Simulation summary

crystal & symmetry & system & theory & remark & result \\
\hline
m-ZrO2 & - & defect pair of a Ga atom occupying a Zr lattice site and a Si atom occupying a Zr lattice site, charge 0, spin 1/2, about C1 symmetry, nucleus: O with 1 O at 2.13 Å and 3 Zr at 2.16 to 2.22 Å, with the most spin & HSE & a lower, rearranged state exists & net p spin on the atom (in its PAW sphere) 0.488 electrons \\
ZrSiO4 & I41/amd & defect pair of a La atom occupying a Zr lattice site and an O monovacancy, charge -1, atom: Si with 3 O at 1.67 to 1.69 Å, 1.5 Å from the defect & r²SCAN & the vacancy's electrons may be shared out unevenly & Bader charge of Si (ground state) 1.88 e; change in the Bader charge of Si (from the perfect crystal) -1.31 e \\
Sb at the Σ5 (001) twist grain boundary in bcc Mo & - & one solute atom per 0.99 nm² & r²SCAN & only its sign was checked against measurements & Rice-Wang change in the work of separation per solute atom (negative if embrittling) (solute at its most stable site on either fracture surface) -2.88 eV; change in the work of separation per area (solute at its most stable site on either fracture surface) -0.46 J/m² \\
a free-standing (101) film of 6 cation layers cut from tetragonal (P42/nmc) HfO2 & - & indexed on a 3.6 × 3.6 × 5.2 Å cell, with 2 H2O taken up on each face, doped with 2 Al for Hf and 1 O vacancy per 45 Å² cell, dopants in the second cation layer at the face with the lower vacuum level before doping & one-shot HSE06 on r2SCAN+rVV10 orbitals and geometries & not checked against measurements; includes the doped film's leaving its phase & solution energy (taking up corundum and giving off monoclinic HfO2) 0.502 eV per Al \\
o-HfO2 (Pca2_1) anion-codoped with N (1.56% of the anion sites) and F (1.56% of the anion sites) & - & polar–spacer layer exchange pathway, uniform ferroelectric switching in a Hf32O62NF supercell at zero stress & DFT-LDA & not checked against measurements & energy of the reversed state relative to the start, with the dopants left in place 27.5 meV per formula unit; spontaneous polarization (half the charge switched along c) 55.9 μC/cm² \\
baddeleyite-type HfO2 & - & defect pair of a Si atom occupying a Hf lattice site and a W atom occupying a Hf lattice site, charge +1, spin 1/2, about C1 symmetry, nucleus: Hf with 7 O at 2.04 to 2.25 Å, 3.42 Å from the atom with the most spin & r2SCAN on HSE06 geometries & - & net spin on the atom (in its Voronoi cell) 0.008 electrons \\
gas-phase dissociative ionization e⁻ + TeH(OtBu) → TeH⁺ + OtBu + 2 e⁻ & - & - & r2SCAN-D4//ωB97X-D3(BJ) & not checked against measurements & thermochemical threshold energy at 0 K 10.98 eV \\
quartz (SiO2) & P3221 & defect pair of an Al atom occupying a Si lattice site and a Sn atom occupying a Si lattice site, charge state 0, C1 symmetry & r²SCAN & - & mean distance from Al to 3 O neighbours (for the defect's Al) 1.719 Å; net spin moment 1 μB \\
amorphous In-Ga oxide (In:Ga = 1:2) & - & O atom (bonded to 1 In and 3 Ga at 1.90 to 2.59 Å), defect-free, quenched sample 3 & r2SCAN with semicore states & such values missed their lab check; a learned potential made the glass & quadrupole coupling C_Q of ¹⁷O 3.91 MHz \\
amorphous In-Ga-Zn-O (In:Ga:Zn = 10:1:1) & - & In atom (bonded to 5 O; to 6 O without the defect; 3.90 Å from the defect) at interstitial H (charge -1; as a hydroxyl; nearest metals In at 2.5 Å, In at 2.7 Å, In at 2.8 Å, Ga at 2.8 Å and Ga at 2.9 Å) & r²SCAN & not checked against measurements; a learned potential made the glass; it may ionize in a larger cell; metals trap two of the electrons, and in HSE06 such forms are almost never as stable as charge +1; without the cell's charged background, about 0.2 eV higher per unit of positive charge; with the core hole its sign may differ & initial-state In 1s binding-energy shift (relative to its element's mean in the defect-free film) 0.21 eV; initial-state In 1s binding-energy shift (relative to the same atom without the defect) 0.30 eV \\
bare (111)-oriented Rh & - & band of the Mo-F stretch of F bonded to Mo and Rh (the higher in wavenumber of 2 such; one mode per cell) at the reacting site after the step MoF6 → MoF5* + F*, computational cell 1.0 nm² in area & rev-vdW-DF2 & the product may have lower forms & mean length of the stretching bonds 1.946 Å \\
hydroxylated α-Al2O3(0001) with a bridging OH density of 15.3 nm⁻² & - & band of the antisymmetric C-H stretch of CH2 bonded to two C (mixed with the symmetric C-H stretch of CH3 bonded to C; one mode per cell) at the reacting site after the step O-H* + Ru(EtCp)2 → O-Ru(EtCp)* + EtCpH, computational cell 1.4 nm² in area & rev-vdW-DF2 & such values missed their lab check in r2SCAN+rVV10; the product may have lower forms & harmonic wavenumber 2918 cm-1 \\
amorphous In-Ga-Zn-O (In:Ga:Zn = 1:3:2) & - & In atom (bonded to 4 O; 2.91 Å from the defect) at interstitial H (charge -1; as H on metal; nearest metals Ga at 1.8 Å, Zn at 1.8 Å, Zn at 2.8 Å, In at 2.9 Å and Ga at 3.1 Å) & HSE06 on r2SCAN geometries & such values missed their lab check, which had only other elements; a learned potential made the glass; usually not the lowest form at this charge & quadrupole coupling C_Q of ¹¹⁵In -228 MHz \\
Sc-doped InGaZnO4 (R3m, 11.1% of Zn sites substituted, 1.4×10²¹ cm⁻³) & - & crystal with separate Ga and Zn layers, neutral dopants in a periodic supercell, undoped r2SCAN lattice parameters, without SOC & LAK on r2SCAN geometries & not checked against measurements & Fermi level above the conduction band edge (undoped host with as many electrons in jellium) 1.312 eV \\
amorphous In-Ga-Zn-O (In:Ga:Zn = 3:2:1) & - & O atom (bonded to 1 In and 2 Ga; 2.56 Å from the defect) at interstitial H (charge -1; as H on metal; nearest metals In at 1.8 Å, Ga at 2.4 Å, Ga at 2.9 Å, In at 2.9 Å and Zn at 3.0 Å) & LAK on r2SCAN geometries & such values missed their lab check; a learned potential made the glass; usually not the lowest form at this charge & quadrupole coupling C_Q of ¹⁷O 5.43 MHz \\
a free-standing (101) film of 6 cation layers cut from anatase (I41/amd) TiO2 & - & 2×1 cell, bare, doped with 2 Ga for Ti and 1 O vacancy per 39 Å² cell, dopants in the middle layers & r2SCAN+rVV10 & not checked against measurements & mean change on doping in the bond vectors of cation layer 1 (counted from the surface, mean of both faces) 0.02 Å; mean change on doping in the bond vectors of cation layer 2 (counted from the surface, mean of both faces) 0.06 Å; mean change on doping in the bond vectors of cation layer 3 (counted from the surface, mean of both faces) 0.31 Å \\
V_N–2H complex near the Si2N2O/Si(001) interface & - & 0.2 Å deep in Si, measured from interface 1 & TASK & one site in one model; one charge is only metastable; the passivant doesn't stay bonded at the defect; the defect moves or rebonds away from this site; the same calculation in HSE06 missed its lab check & transition level above valence band of Si (+3/+2) -0.18 eV; transition level above valence band of Si (+3/+1) -0.89 eV; transition level above valence band of Si (+2/+1) -1.60 eV \\
dimerized Si0.5Ge0.5(100) (2×1) with one Cl adsorbed on every dimer atom & - & one impact of a neutral 35 eV Ar atom, polar angle 0°, aim 0.1 Å from highest Si, trajectory clearing Cl at 1.9 Å above the top by 0.64 Å and Si at the top by 0.10 Å, T_slab = 0 K, at F_max on the projectile & r2SCAN molecular dynamics & the slab is thin for this impact; one trajectory, not a mean & depth of the projectile (below the host's highest atom, negative above it) -3.00 Å \\
polar orthorhombic (Pca21) Hf0.5Zr0.5O2 with Al on 3.12% of the cation sites and H on 1.56% of the anion sites & - & stress-free, one quasi-random Zr16Hf15AlO63H cell, uniform polarization reversal with the polar and spacer layers swapping roles & r²SCAN & the same calculation in r2SCAN+rVV10 missed its lab check; another path to the same state is lower; real films switch at far lower fields & intrinsic coercive field from the path's steepest slope (forward) 14.1 MV/cm; intrinsic coercive field from the path's steepest slope (backward) 11.7 MV/cm \\
amorphous oxide of In and Ga in the atomic ratio 1:1 & - & In atom (bonded to 6 O; 2.92 Å from the defect) at interstitial H (charge +1; as a hydroxyl; nearest metals Ga at 2.4 Å, Ga at 2.7 Å, In at 2.8 Å, In at 2.8 Å and In at 2.8 Å) & r²SCAN & not checked against measurements; a learned potential made the glass; without the cell's charged background, about 0.2 eV higher per unit of positive charge; with the core hole its sign may differ & initial-state In 1s binding-energy shift (relative to its element's mean in the defect-free film) 0.29 eV; initial-state In 1s binding-energy shift (relative to the same atom without the defect) 0.28 eV \\
ferroelectric Pca2_1 HfO2(001) film sandwiched between Mo(110) electrodes under short-circuit conditions & - & 8 cation planes thick, bcc Mo strained to fit the film, abrupt single-domain model, polarization counted from cubic fluorite, with 1/2 O added and 1/2 H added for each outermost cation at its top interface, polarized away from the top interface, at the interface that the polarization points toward & r2SCAN+rVV10 & not checked against measurements & areal density of contacts from the film's O to the electrode's Mo 8.9 per nm²; shortest length of contacts from the film's O to the electrode's Mo 2.06 Å; mean length of contacts from the film's O to the electrode's Mo 2.14 Å; areal density of contacts from the film's Hf to the electrode's Mo 28.0 per nm²; shortest length of contacts from the film's Hf to the electrode's Mo 2.82 Å; mean length of contacts from the film's Hf to the electrode's Mo 3.23 Å \\
threefold-coordinated Si atom with one dangling bond and three O neighbours, near the interface between SiO2 and Si0.5Ge0.5(001) strained to the Si lattice & - & 3.6 Å into the amorphous SiO2 from interface 2, total charge 0, reaction: Si-H + H2O → Si-OH + H2 & r²SCAN & one path at one site in one model; an end point may not be fully relaxed; the products have a lower arrangement; only H's modes are counted; not checked against measurements & zero-point correction to the forward barrier (with hydrogen) -0.150 eV; zero-point correction to the forward barrier (with deuterium) -0.106 eV; zero-point correction to the reverse barrier (with hydrogen) 0.018 eV; zero-point correction to the reverse barrier (with deuterium) 0.013 eV; zero-point correction to the reaction energy (with hydrogen) -0.167 eV; zero-point correction to the reaction energy (with deuterium) -0.118 eV \\
freestanding (001)-oriented monoclinic ZrO2 (P21/c) thin film with a thickness of 6 cation layers & - & (2×1) surface supercell, unpassivated, 2 In_Zr + 1 V_O per 54 Å², dopants in the central layers & one-shot HSE06 on r2SCAN+rVV10 orbitals and geometries & not checked against measurements; the doped film is only metastable; the k-mesh can miss a band edge & ionisation energy (face with the higher vacuum level) 8.87 eV; ionisation energy (face with the lower vacuum level) 8.55 eV; electron affinity (face with the higher vacuum level) 4.08 eV; electron affinity (face with the lower vacuum level) 3.76 eV; computed band gap (counting any surface states) 4.8 eV \\
cubic CdTe & - & defect pair of an As atom occupying a Te lattice site and a Cl atom occupying a Te lattice site, charge 0, atom: Cl with 3 Cd at 2.76 to 2.80 Å, part of the defect & r2SCAN ΔSCF & such values missed their lab check, which had only other elements & core-level Cl 2p binding-energy shift (relative to Cl on Te's site at charge +1) -0.25 eV; initial-state part of the Cl 2p shift (relative to Cl on Te's site at charge +1) -0.34 eV; final-state (screening) part of the Cl 2p shift (relative to Cl on Te's site at charge +1) 0.09 eV \\